First-principles data

## diamond(100)-(2×1), with one H on each dimer atom, after replacing 7.9 H per nm² by Cl, removal of one surface atom as CCl(g), 1.01 nm² cell
rev-vdW-DF2//r2SCAN+rVV10 results
remark: not checked against measurements; an upper bound
E_removal (easiest site found, any ligands from the surface): 9.13 eV

## 4H-SiC(000-1), with one H on each top C atom, after replacing 12.2 H per nm² by Cl, removal of one surface atom as CCl4(g), 0.98 nm² cell
RPBE//r2SCAN+rVV10 results
remark: not checked against measurements; a rebuilt layer, which a real surface needn't reach; an upper bound; on the hexagonally stacked one of this polytype's two terraces
E_removal (easiest site found, any ligands from the surface): 6.44 eV

## initially bare GaN(10-10) with 6.1 N per nm² removed and 3 F put in place of each, removal of one surface atom as GaF3(g), 0.99 nm² cell
HSE06//r2SCAN+rVV10 results
remark: not checked against measurements; a rebuilt layer, which a real surface needn't reach; an upper bound
E_removal (easiest site found, any ligands from the surface): 1.34 eV

## (10-10) face of β-Si3N4 (4.5 NH2 + 4.5 NH per nm²) after adsorption of 6.0 HCl per nm², removal of one surface atom as NH3(g), 1.32 nm² cell
HSE06//r2SCAN+rVV10 results
remark: not checked against measurements; an upper bound
E_removal (easiest site found, any ligands from the surface): 0.98 eV

## OH-terminated Si(111) face (OH:Si = 1:1 in the top layer) after 7.8 OH per nm² are replaced by F, removal of one surface atom as SiF2(g), 1.15 nm² cell
RPBE//r2SCAN+rVV10 results
remark: not checked against measurements; an upper bound
E_removal (easiest site found, any ligands from the surface): 3.92 eV

## F-exchanged Ge(100)-(2×1):Cl (one Cl per dimer atom) with 6.3 Cl per nm² converted to F, removal of one surface atom as GeF4(g), 1.28 nm² cell
rev-vdW-DF2//r2SCAN+rVV10 results
remark: not checked against measurements; an upper bound
E_removal (easiest site found, any ligands from the surface): 2.97 eV